{"compound": "Fe2O3·2H2O", "space_group": "C2", "method": "r2SCAN+U+rVV10", "magnetic moment [μB per atom]": 0.00}
{"compound": "IrNiEu", "space_group": "P4122", "method": "DFT (r2SCAN)", "magnetic moment [μB per atom]": 2.21}
{"compound": "AcGaO3", "space_group": "R-3c", "method": "hybrid DFT (HSE06)", "magnetic moment [μB per atom]": 0.00}
{"compound": "RbBa2N15", "space_group": "P2/c", "method": "DFT (r2SCAN)", "magnetic moment [μB per atom]": 0.00}
{"compound": "FePbBr4", "space_group": "C2/m", "method": "r2SCAN+U+rVV10", "magnetic moment [μB per atom]": 0.00}
{"compound": "PdGdKO3", "space_group": "C2/m", "method": "r2SCAN+rVV10", "magnetic moment [μB per atom]": 0.00}
{"compound": "PHCl8", "space_group": "Cm", "method": "r2SCAN+D4", "magnetic moment [μB per atom]": 0.00}
{"compound": "ScTlS2", "space_group": "P63/mmc", "method": "r2SCAN+rVV10", "magnetic moment [μB per atom]": 0.00}